Computed values

According to rev-vdW-DF2, P substituting for Te in Mo2S2SeTe in P3m1 (1 in 4) has a lattice constant a of 3.276 Å, a lattice constant c of 12.79 Å, a mean distance from the doped site to its 3 nearest neighbours of 2.454 Å and a change in volume per atom of -2.149 %.
At the DFT-PBE level, a 2D form of GeTe (germanium telluride) shows a lattice constant a of 4.242 Å, a lattice constant b of 6.093 Å, a mean distance to the nearest neighbour of 2.738 Å, a height between the outermost atoms of 3.043 Å and a mean distance from Te to its 3 nearest neighbours of 2.832 Å.